Calculated properties

According to detailed balance with unit sticking on rev-vdW-DF2, cyclo[CH2CH2CH2CHCH] adsorbed on Ni/Si-terminated NiSi(010) (axes b < a < c) (remark: this method missed its lab check on binding energies) has a log10(kd/s⁻¹) for desorption at 200 °C of -2.0, a log10(kd/s⁻¹) for desorption at 300 °C of 1.5 and a log10(kd/s⁻¹) for desorption at 400 °C of 4.0. According to detailed balance with unit sticking on optB88-vdW//rev-vdW-DF2, CH3CCH on the mixed aluminum/scandium-terminated Al3Sc (111) surface (remark: the same calculation in rev-vdW-DF2 missed its lab check on binding energies) has a log10(kd/s⁻¹) for desorption at 200 °C of -6.1, a log10(kd/s⁻¹) for desorption at 300 °C of -2.1 and a log10(kd/s⁻¹) for desorption at 400 °C of 0.7. According to detailed balance with unit sticking on r²SCAN+rVV10//rev-vdW-DF2, MoOBr2 adsorbed on Mo(321) (remark: the same calculation in rev-vdW-DF2 missed its lab check on binding energies; a pose with a barely broken bond is lower; some starts fell apart, so it may be short-lived) has a log10(kd/s⁻¹) for desorption at 200 °C of -52.4, a log10(kd/s⁻¹) for desorption at 300 °C of -40.0 and a log10(kd/s⁻¹) for desorption at 400 °C of -31.3. According to detailed balance with unit sticking on optB88-vdW//rev-vdW-DF2, the SiH3Cl adsorbate on the Si termination of hexagonal MoSi2(10-11) (remark: the same calculation in rev-vdW-DF2 missed its lab check on binding energies) has a log10(kd/s⁻¹) for desorption at 200 °C of 11.1, a log10(kd/s⁻¹) for desorption at 300 °C of 11.6 and a log10(kd/s⁻¹) for desorption at 400 °C of 12.0. At the detailed balance with unit sticking on optB88-vdW//rev-vdW-DF2 level, cyclo[C(CH2CH3)(SiH3)CHCHCHCH] on Si-terminated IrSi(011) (axes b < a < c) (remark: the same calculation in rev-vdW-DF2 missed its lab check on binding energies) shows a log10(kd/s⁻¹) for desorption at 200 °C of 1.8, a log10(kd/s⁻¹) for desorption at 300 °C of 4.8 and a log10(kd/s⁻¹) for desorption at 400 °C of 6.9. At the detailed balance with unit sticking on optB88-vdW//rev-vdW-DF2 level, SiH3I adsorbed on Si-terminated PtSi(011) (axes b < a < c) (remark: the same calculation in rev-vdW-DF2 missed its lab check on binding energies) shows a log10(kd/s⁻¹) for desorption at 200 °C of 10.4, a log10(kd/s⁻¹) for desorption at 300 °C of 11.2 and a log10(kd/s⁻¹) for desorption at 400 °C of 11.7. At the detailed balance with unit sticking on r²SCAN+rVV10//rev-vdW-DF2 level, HF adsorbed on Si-terminated NbSi2(10-12) (remark: the same calculation in rev-vdW-DF2 missed its lab check on binding energies) shows a log10(kd/s⁻¹) for desorption at 200 °C of 11.6, a log10(kd/s⁻¹) for desorption at 300 °C of 11.9 and a log10(kd/s⁻¹) for desorption at 400 °C of 12.1. At the detailed balance with unit sticking on r²SCAN+rVV10//rev-vdW-DF2 level, a TiI4 adsorbate on γ-phase TiAl(110) with Al termination (remark: the same calculation in rev-vdW-DF2 missed its lab check on binding energies; the energy of spin polarization is rev-vdW-DF2's; an adsorbed state has a lower form, perhaps behind a barrier; the slab's lower magnetic state isn't used) shows a log10(kd/s⁻¹) for desorption at 200 °C of 7.3, a log10(kd/s⁻¹) for desorption at 300 °C of 8.9 and a log10(kd/s⁻¹) for desorption at 400 °C of 10.0. According to detailed balance with unit sticking on optB88-vdW//rev-vdW-DF2, adsorbed WOF on Si-terminated tetragonal WSi2(112) (remark: the same calculation in rev-vdW-DF2 missed its lab check on binding energies) has a log10(kd/s⁻¹) for desorption at 200 °C of -42.1, a log10(kd/s⁻¹) for desorption at 300 °C of -31.5 and a log10(kd/s⁻¹) for desorption at 400 °C of -24.2. At the detailed balance with unit sticking on optB88-vdW//rev-vdW-DF2 level, CH3CH2CH3 on the Si-terminated (110) surface of Mo3Si (remark: the same calculation in rev-vdW-DF2 missed its lab check on binding energies) shows a log10(kd/s⁻¹) for desorption at 200 °C of 11.0, a log10(kd/s⁻¹) for desorption at 300 °C of 11.7 and a log10(kd/s⁻¹) for desorption at 400 °C of 12.1. According to detailed balance with unit sticking on r²SCAN+rVV10//rev-vdW-DF2, surface-bound AlH2(acac) on Cu(111) (acac: acetylacetonate) (remark: the same calculation in rev-vdW-DF2 missed its lab check on binding energies; some starts fell apart, so it may be short-lived) has a log10(kd/s⁻¹) for desorption at 200 °C of -2.3, a log10(kd/s⁻¹) for desorption at 300 °C of 1.2 and a log10(kd/s⁻¹) for desorption at 400 °C of 3.6. At the detailed balance with unit sticking on r²SCAN+rVV10//rev-vdW-DF2 level, Co(acac)3 adsorbed on Co/Si-terminated CoSi(100) (acac: acetylacetonate) (remark: the same calculation in rev-vdW-DF2 missed its lab check on binding energies; the slab's lower magnetic state isn't used) shows a log10(kd/s⁻¹) for desorption at 200 °C of -5.9, a log10(kd/s⁻¹) for desorption at 300 °C of -1.1 and a log10(kd/s⁻¹) for desorption at 400 °C of 2.2. According to detailed balance with unit sticking on RPBE//rev-vdW-DF2, CH3NH2 on the Si-terminated (111) surface of CoSi2 (remark: the same calculation in rev-vdW-DF2 missed its lab check on binding energies) has a log10(kd/s⁻¹) for desorption at 200 °C of 11.4, a log10(kd/s⁻¹) for desorption at 300 °C of 12.2 and a log10(kd/s⁻¹) for desorption at 400 °C of 12.8. At the detailed balance with unit sticking on rev-vdW-DF2 level, CH3CHCH2 on Rh(111) (remark: this method missed its lab check on binding energies) shows a log10(kd/s⁻¹) for desorption at 200 °C of 4.0, a log10(kd/s⁻¹) for desorption at 300 °C of 6.2 and a log10(kd/s⁻¹) for desorption at 400 °C of 7.8. At the detailed balance with unit sticking on r²SCAN+rVV10//rev-vdW-DF2 level, C2H2 adsorbed on Co(0001) (remark: the same calculation in rev-vdW-DF2 missed its lab check on binding energies) shows a log10(kd/s⁻¹) for desorption at 200 °C of -15.9, a log10(kd/s⁻¹) for desorption at 300 °C of -10.2 and a log10(kd/s⁻¹) for desorption at 400 °C of -6.2. At the detailed balance with unit sticking on optB88-vdW//rev-vdW-DF2 level, SiI3OH on the Si-terminated (110) surface of Mo5Si3 (remark: the same calculation in rev-vdW-DF2 missed its lab check on binding energies) shows a log10(kd/s⁻¹) for desorption at 200 °C of 7.4, a log10(kd/s⁻¹) for desorption at 300 °C of 9.2 and a log10(kd/s⁻¹) for desorption at 400 °C of 10.5. At the detailed balance with unit sticking on rev-vdW-DF2 level, CH3CH2CH2CH3 on Ru(0001) (remark: this method missed its lab check on binding energies) shows a log10(kd/s⁻¹) for desorption at 200 °C of 10.2, a log10(kd/s⁻¹) for desorption at 300 °C of 11.1 and a log10(kd/s⁻¹) for desorption at 400 °C of 11.7. At the detailed balance with unit sticking on r²SCAN+rVV10//rev-vdW-DF2 level, AlI on the mixed aluminum/cobalt-terminated CoAl (110) surface (remark: the same calculation in rev-vdW-DF2 missed its lab check on binding energies; the slab's lower magnetic state isn't used) shows a log10(kd/s⁻¹) for desorption at 200 °C of -21.3, a log10(kd/s⁻¹) for desorption at 300 °C of -14.8 and a log10(kd/s⁻¹) for desorption at 400 °C of -10.2. At the detailed balance with unit sticking on rev-vdW-DF2 level, SiH3OCH(CH3)2 adsorbed on Si-terminated C54-TiSi2(111) (remark: this method missed its lab check on binding energies) shows a log10(kd/s⁻¹) for desorption at 200 °C of 10.5, a log10(kd/s⁻¹) for desorption at 300 °C of 11.7 and a log10(kd/s⁻¹) for desorption at 400 °C of 12.5. According to detailed balance with unit sticking on RPBE//rev-vdW-DF2, H2 adsorbed on Si/Ti-terminated Ti5Si3(0001) (remark: the same calculation in rev-vdW-DF2 missed its lab check on binding energies; the program warned about an electronic state) has a log10(kd/s⁻¹) for desorption at 200 °C of 13.1, a log10(kd/s⁻¹) for desorption at 300 °C of 13.3 and a log10(kd/s⁻¹) for desorption at 400 °C of 13.4. At the detailed balance with unit sticking on RPBE//rev-vdW-DF2 level, Al(EtCp)Cl2 adsorbed on Al-terminated RuAl(100) (remark: the same calculation in rev-vdW-DF2 missed its lab check on binding energies) shows a log10(kd/s⁻¹) for desorption at 200 °C of 9.1, a log10(kd/s⁻¹) for desorption at 300 °C of 10.8 and a log10(kd/s⁻¹) for desorption at 400 °C of 12.0. According to detailed balance with unit sticking on r²SCAN+rVV10//rev-vdW-DF2, SiBr3Cl on the Si-terminated (10-12) surface of TaSi2 (remark: the same calculation in rev-vdW-DF2 missed its lab check on binding energies) has a log10(kd/s⁻¹) for desorption at 200 °C of 12.1, a log10(kd/s⁻¹) for desorption at 300 °C of 12.9 and a log10(kd/s⁻¹) for desorption at 400 °C of 13.4. At the detailed balance with unit sticking on optB88-vdW//rev-vdW-DF2 level, Ni(iPr-amd)2 adsorbed on Al/Ni-terminated NiAl(110) (iPr-amd: N,N'-diisopropylacetamidinate) (remark: the same calculation in rev-vdW-DF2 missed its lab check on binding energies) shows a log10(kd/s⁻¹) for desorption at 200 °C of -3.3, a log10(kd/s⁻¹) for desorption at 300 °C of 1.0 and a log10(kd/s⁻¹) for desorption at 400 °C of 4.0. At the detailed balance with unit sticking on optB88-vdW//rev-vdW-DF2 level, AlH2Cl adsorbed on Al-terminated theta-CuAl2(001) (remark: the same calculation in rev-vdW-DF2 missed its lab check on binding energies) shows a log10(kd/s⁻¹) for desorption at 200 °C of -0.8, a log10(kd/s⁻¹) for desorption at 300 °C of 2.3 and a log10(kd/s⁻¹) for desorption at 400 °C of 4.4. According to detailed balance with unit sticking on r²SCAN+rVV10//rev-vdW-DF2, Al(C2H5)3 adsorbed on Al/Ir-terminated IrAl(110) (remark: the same calculation in rev-vdW-DF2 missed its lab check on binding energies; a bond is so stretched that an adsorbate may be little more than its pieces; some starts fell apart, so it may be short-lived) has a log10(kd/s⁻¹) for desorption at 200 °C of -5.4, a log10(kd/s⁻¹) for desorption at 300 °C of -1.2 and a log10(kd/s⁻¹) for desorption at 400 °C of 1.7. According to detailed balance with unit sticking on RPBE//rev-vdW-DF2, N2H4 on Pt(111) (remark: the same calculation in rev-vdW-DF2 missed its lab check on binding energies) has a log10(kd/s⁻¹) for desorption at 200 °C of 9.1, a log10(kd/s⁻¹) for desorption at 300 °C of 10.3 and a log10(kd/s⁻¹) for desorption at 400 °C of 11.1. At the detailed balance with unit sticking on optB88-vdW//rev-vdW-DF2 level, Al(CH3)ClF on the Al-terminated (110) surface of Al3Ta (remark: the same calculation in rev-vdW-DF2 missed its lab check on binding energies) shows a log10(kd/s⁻¹) for desorption at 200 °C of -3.7, a log10(kd/s⁻¹) for desorption at 300 °C of 0.0 and a log10(kd/s⁻¹) for desorption at 400 °C of 2.5. At the detailed balance with unit sticking on r²SCAN+rVV10//rev-vdW-DF2 level, SiF2I2 on the Si-terminated (111) surface of NiSi2 (remark: the same calculation in rev-vdW-DF2 missed its lab check on binding energies) shows a log10(kd/s⁻¹) for desorption at 200 °C of 12.3, a log10(kd/s⁻¹) for desorption at 300 °C of 13.0 and a log10(kd/s⁻¹) for desorption at 400 °C of 13.5. At the detailed balance with unit sticking on rev-vdW-DF2 level, SiH2(CH3)2 on Ni(111) (remark: this method missed its lab check on binding energies; some starts fell apart, so it may be short-lived) shows a log10(kd/s⁻¹) for desorption at 200 °C of 12.1, a log10(kd/s⁻¹) for desorption at 300 °C of 12.5 and a log10(kd/s⁻¹) for desorption at 400 °C of 12.8.